{"compound": "yttrium sulfide YS₂", "space_group": "Immm, no. 71", "method": "r2SCAN meta-GGA", "density [g/cm³]": 3.73, "energy above competing phases [meV/atom]": 30, "cohesive energy [eV/atom]": 5.31, "measured": "YS2 (phase not stated): density = 4.35 g/cm³ (x-ray)"}
{"compound": "InGeO₃", "space_group": "P3̄1m, no. 162", "method": "r2SCAN meta-GGA", "density [g/cm³]": 5.32, "energy above competing phases [meV/atom]": 19, "cohesive energy [eV/atom]": 4.69}
{"compound": "RaMn₂O₉P₂", "space_group": "C2, no. 5", "method": "r²SCAN+U", "density [g/cm³]": 4.67, "energy above competing phases [meV/atom]": 26}
{"compound": "intermetallic RuRh₄", "space_group": "R3̄m, no. 166", "system": "(011̄5) slab", "method": "r2SCAN meta-GGA", "work function [eV]": 5.09}
{"compound": "Th₂CI₃", "space_group": "C2/m, no. 12", "method": "r2SCAN meta-GGA", "density [g/cm³]": 6.73, "energy above competing phases [meV/atom]": -27, "cohesive energy [eV/atom]": 5.08, "states at Fermi level [per eV per atom]": 0.19}
{"compound": "AlGeO₃", "space_group": "P3̄1m, no. 162", "method": "evGW0 from r²SCAN", "least direct gap by evGW0 [eV]": 6.49}
{"compound": "cadmium gallium aluminum sulfide CdGaAlS₄", "space_group": "I4̄, no. 82", "method": "HSE06 hybrid DFT", "computed band gap [eV]": 3.54}
{"compound": "SnHgAg₂Te₂S₂", "space_group": "C2, no. 5", "method": "r2SCAN meta-GGA", "net moment [μB/atom]": 0.00}
{"compound": "magnesium nickel oxide Mg₃NiO₄", "space_group": "Pm3̄m, no. 221", "method": "r²SCAN with the gap of HSE06, with independent particles", "film's extinction coefficient k at 193 nm": 1.30, "film's refractive index n at 193 nm": 1.60}
{"compound": "K₄Fe(P₃O₉)₂·4H₂O", "space_group": "P1̄, no. 2", "method": "Slack's formula on r²SCAN+U's elastic constants", "lattice thermal conductivity at 300 K by Slack's formula [W/(m K)]": 0.5}
{"compound": "Sr2TaN3", "space_group": "C2/c", "method": "r2SCAN meta-GGA", "shear modulus [GPa]": 41, "Young's modulus [GPa]": 104}
{"compound": "copper magnesium vanadium oxide CuMg₂V₂O₈", "space_group": "P2₁/c, no. 14", "method": "HSE06 hybrid DFT", "computed band gap [eV]": 3.59}
{"compound": "magnesium mercury selenide Mg₂HgSe₃", "space_group": "Cmc2₁, no. 36", "system": "(100) slab", "method": "r2SCAN meta-GGA", "surface energy [J/m2]": 0.33}
{"compound": "strontium yttrium scandium telluride SrYScTe₄", "space_group": "Pnma, no. 62", "system": "temperature: 300", "method": "r2SCAN meta-GGA", "lattice thermal conductivity in its best direction at 300 K by the Boltzmann equation in r2SCAN [W/(m K)]": 2.13, "mean lattice thermal conductivity with one isotope of each element at 300 K by the Boltzmann equation in r2SCAN [W/(m K)]": 1.34, "share of the heat-carrying phonons' scattering that is by four-phonon collisions at 300 K by the Boltzmann equation in r2SCAN [%]": 14.4, "free path beyond which half of the heat is carried at 300 K by the Boltzmann equation in r2SCAN [nm]": 16.5, "lattice thermal conductivity along a at 300 K by the Boltzmann equation in r2SCAN [W/(m K)]": 0.85, "lattice thermal conductivity along b at 300 K by the Boltzmann equation in r2SCAN [W/(m K)]": 2.13}
{"compound": "potassium gold phosphide K₂AuP", "space_group": "Cmcm, no. 63", "method": "PBEsol, with HSE06's band energies", "acoustic phonons' share of the electrons' resistance, to the nearest 5% [%]": 0.00, "momentum relaxation time of electrons [fs]": 16, "electron mobility from full matrix elements, along the best axis [cm²/(V s)]": 150, "size of the Seebeck coefficient with 10¹⁸ electrons per cm³, by that model [μV/K]": 370, "electrons' density-of-states mass on HSE06's bands [mₑ]": 0.40, "weighted electron mobility, the mobility times the density-of-states mass to the power 3/2 [cm²/(V s)]": 22}
{"compound": "Y₂BC₂", "space_group": "I4/mmm, no. 139", "system": "(103) slab", "method": "r2SCAN meta-GGA", "surface energy [J/m2]": 1.69}